First-principles data

| formula | case | method | remark | result |
|---|---|---|---|---|
| a-SiO2 slab with 4.1 surface OH per nm² | reaction [C4H10O2Si]H* + HfCl4 → [C4H10O2Si]HfCl3* + HCl at a full inhibitor layer of butyltrihydroxysilane (bound by Si(nBu)(OH)3 + H* → SiC4H11O2* + H2O; 2.8 per nm²), less one molecule per cell,, 1.45 nm² cell, gas at 10 Pa | transition-state theory on optB88-vdW//r2SCAN+rVV10 | not checked against measurements; one patch of a glass that a learned potential made; the slab has a lower form; with estimated vibrations | log₁₀ of the net reaction rate per surface site (s⁻¹) at 150 °C, side reactions ignored 4.1; log₁₀ of the net reaction rate per surface site (s⁻¹) at 250 °C, side reactions ignored 4.1; log₁₀ of the net reaction rate per surface site (s⁻¹) at 350 °C, side reactions ignored 4.1 |
| amorphous HfO2 with 6.7 OH per nm² | reaction Hf(NMe2)4 → HfC8H24N4(H)* (in which the surface's O-H bond parts, with what it took from the surface in brackets; Hf(NMe2)4 = tetrakis(dimethylamido)hafnium) at a full inhibitor layer of hexanethiol (bound by HexSH + OH* → C6H13S* + H2O; 4.2 per nm²), 1.19 nm² cell, gas at 10 Pa | transition-state theory on optB88-vdW//r2SCAN+rVV10 | not checked against measurements; one patch of a glass that a learned potential made; other bonds change too; the product can fall back, so it assumes a further step that takes 1 s; with estimated vibrations | log₁₀ of the net reaction rate per surface site (s⁻¹) at 150 °C, side reactions ignored -19.2; log₁₀ of the net reaction rate per surface site (s⁻¹) at 250 °C, side reactions ignored -17.3; log₁₀ of the net reaction rate per surface site (s⁻¹) at 350 °C, side reactions ignored -17.5 |
| clean Ru(0001) | reaction [I]* + HfCp(NMe2)3 → NMe2* + [I]Hf(C5H5)(NMe2)2 (HfCp(NMe2)3 = (cyclopentadienyl)tris(dimethylamido)hafnium) at a full inhibitor layer of iodoethane (bound by EtI → C2H4* + I* + ½ H2; 2.5 per nm²), 1.57 nm² cell, gas at 10 Pa | transition-state theory on optB88-vdW//r2SCAN+rVV10 | not checked against measurements; from a constrained structure, not a true saddle; the final products' energy is unknown; with estimated vibrations | log₁₀ of the net reaction rate per surface site (s⁻¹) at 150 °C, side reactions ignored -22.2; log₁₀ of the net reaction rate per surface site (s⁻¹) at 250 °C, side reactions ignored -19.3; log₁₀ of the net reaction rate per surface site (s⁻¹) at 350 °C, side reactions ignored -17.3 |
| clean W(110) | reaction Hf(OiPr)4 → Hf(OiPr)3* + OiPr* (Hf(OiPr)4 = tetraisopropoxohafnium) at a full inhibitor layer of butanethiol (bound by BuSH → C4H9* + S* + ½ H2; 2.7 per nm²), less one molecule per cell,, 1.48 nm² cell, gas at 10 Pa | transition-state theory on r2SCAN+rVV10 | not checked against measurements; a higher saddle may lie on the way; an unconfirmed saddle; the inhibitors move aside, over an unknown barrier; the product can fall back, so it assumes a further step that takes 1 s; with estimated vibrations | log₁₀ of the net reaction rate per surface site (s⁻¹) at 150 °C, side reactions ignored -9.5; log₁₀ of the net reaction rate per surface site (s⁻¹) at 250 °C, side reactions ignored -7.7; log₁₀ of the net reaction rate per surface site (s⁻¹) at 350 °C, side reactions ignored -7.4 |
| amorphous Si3N4 with 4.3 NH2 and 4.3 NH per nm² | reaction Mo(CO)6 → MoC6O6(NH2)* (in which the surface's Si-N bond parts, with what it took from the surface in brackets) at a full inhibitor layer of acetic acid (bound by AcOH + NH2* → C2H3O2* + NH3; 4.3 per nm²), less one molecule per cell,, 1.16 nm² cell, gas at 10 Pa | transition-state theory on r2SCAN+rVV10 | not checked against measurements; its edge-sharing tetrahedra may be unusually reactive; one patch of a glass that a learned potential made; the slab has a lower form; with estimated vibrations | log₁₀ of the net reaction rate per surface site (s⁻¹) at 150 °C, side reactions ignored -12.4; log₁₀ of the net reaction rate per surface site (s⁻¹) at 250 °C, side reactions ignored -10.1; log₁₀ of the net reaction rate per surface site (s⁻¹) at 350 °C, side reactions ignored -8.5 |
| a-Al2O3 slab with 7.2 surface OH per nm² | reaction C8H17S* → C8H16 + SH* at a full inhibitor layer of 1-octanethiol (bound by OctSH + OH* → C8H17S* + H2O; 4.5 per nm²), 1.11 nm² cell | transition-state theory on optB88-vdW//r2SCAN+rVV10 | r2SCAN+rVV10 missed its lab check on layers' densities and losses; one patch of a glass that a learned potential made; the loss may only thin the layer; the slab has a lower form; with estimated vibrations | log₁₀ of the net reaction rate per surface site (s⁻¹) at 150 °C, side reactions ignored -11.2; log₁₀ of the net reaction rate per surface site (s⁻¹) at 250 °C, side reactions ignored -6.4; log₁₀ of the net reaction rate per surface site (s⁻¹) at 350 °C, side reactions ignored -3.2; log₁₀ of the net reaction rate per surface site (s⁻¹) at 450 °C, side reactions ignored -0.9 |